Computed values

Sr4PdTi3O12 (P-1); DFT-r2SCAN; formation energy -3.0 eV per atom
ScFeRh4Ga2 (P4/mmm); DFT-r2SCAN; plasma frequency 1.81 eV; rms Fermi velocity 2.97 ×10⁵ m/s; resistivity times mean free path 49.0 ×10⁻¹⁶ Ω m²; lowest plasma frequency 1.58 eV; highest plasma frequency 1.92 eV; resistivity times mean free path along best axis 42.5 ×10⁻¹⁶ Ω m²
rhombohedral Y6TeO12 (R-3, No. 148); DFT-HSE06; computed band gap 4.8 eV
hexagonal RaTiGe3O9 (P-6c2, No. 188); DFT-r2SCAN; mean Bader charge (Ra) 1.75 e; mean Bader charge (Ti) 2.44 e; mean Bader charge (Ge) 2.50 e; mean Bader charge (O) -1.30 e
orthorhombic Hg6Cr2O9 (P212121, No. 19); r2SCAN+U; volume 18 Å³ per atom
cubic Mg2InGa (Fm-3m, No. 225); DFT-r2SCAN; mean Bader charge (Mg) 1.51 e; mean Bader charge (In) -1.68 e; mean Bader charge (Ga) -1.34 e
trigonal BiZnF6 (P-31c, No. 163); DFT-r2SCAN; shear modulus 22.1 GPa; Young's modulus 51.8 GPa; Poisson ratio 0.17; density 5.58 g/cm³; hydrostatic bulk modulus 23.5 GPa; universal anisotropy index 1.8
tetragonal Cs2VIBr5 (I4mm, No. 107); r2SCAN+U+rVV10; mean Bader basin volume (Cs) 36.5 Å³; mean Bader basin volume (V) 9.6 Å³; mean Bader basin volume (I) 43.5 Å³; mean Bader basin volume (Br) 36.6 Å³
Pd6ZnAl (Cmmm); DFT-r2SCAN; colour CIELAB (L*) 82; colour CIELAB (a*) -4; colour CIELAB (b*) 2; colour CIELAB (C*) 4
triclinic C26H28N6O4S2 (P-1, No. 2); r2SCAN+rVV10; computed least direct gap 2.95 eV
Y5Bi4S (I4/m); r2SCAN+rVV10; reflectance (450 nm) 38 %; reflectance (550 nm) 40 %; reflectance (633 nm) 39 %; reflectance (650 nm) 39 %
orthorhombic Sr2Zn3Al5 (Ibam, No. 72); DFT-r2SCAN; wavelength (dip in reflectance) 510 nm; reflectance (dip in reflectance) 52 %
orthorhombic RbNaSnF6 (Pbcn, No. 60); r2SCAN shifted to the HSE06 gap; onset of direct absorption at 1 per μm 8.06 eV; computed onset above band gap 0.29 eV; onset of direct absorption at 10 per μm 8.50 eV; direct absorption at 589 nm 0.00 per μm; efficiency of an ideal solar cell 0.5 μm thick by direct absorption 0.0 %
rhombohedral AuTl5Sb2 (R-3m, No. 166); r2SCAN+rVV10; volume 29 Å³ per atom
orthorhombic Ca3Cu9Al2 (Immm, No. 71); DFT-r2SCAN; mean Bader basin volume (Ca) 14.6 Å³; mean Bader basin volume (Cu) 19.3 Å³; mean Bader basin volume (Al) 11.5 Å³
tetragonal TiFePt6 (P4/mmm, No. 123); DFT-r2SCAN; states at Fermi level with spin-orbit coupling 0.49 per eV per atom; cohesive energy with spin-orbit coupling 5.63 eV/atom